GGA-PBEsol run on CoTa (Pm-3m, No. 221), at the lattice parameters of VCo finished: net magnetic moment μ = 0.0 μB/atom